wurtzite GaN (space group P63mc), Co on Ga's site, charge 0, spin 2, about Cs symmetry, nucleus: Ga with 4 N at 1.94 to 1.95 Å, 3.18 Å from the atom with the most spin, mean of 2 alike, the lower in isotropic coupling's size of 2 such
functional: r2SCAN on HSE06 geometries
remark: the isotropic part lacks core polarization; in a test radical the isotropic part was over 25% off the all-electron value
A_iso(⁶⁹Ga): 0.20 MHz
b(⁶⁹Ga) (axial hf term, A∥ = a + 2b): 0.83 MHz

beta-gallia, zinc-on-gallium substitution, charge +1, spin 1, on the Ga site with 4 O at a mean 1.84 Å, about Cs symmetry, nucleus: Ga with 4 O at 1.82 to 1.87 Å, 3.23 Å from the atom with the most spin
functional: r2SCAN on HSE06 geometries
remark: the isotropic part lacks core polarization; in a test radical the isotropic part was over 25% off the all-electron value
A_iso(⁶⁹Ga): -35.2 MHz
b(⁶⁹Ga) (axial hf term, A∥ = a + 2b): 0.65 MHz